Calculated properties

Al8 Cu4 Np1(110) surface (space group I4/mmm, tetragonal), terminated by a half layer of Cu, with 2 Al beneath; DFT-r2SCAN; surface energy per unit area: 1.5 J/m²
6H-SrIrO3(001) surface, terminated by a half layer of Ir, with O beneath; DFT-r2SCAN; mean of the two principal surface stresses (tension positive): -1.3 N/m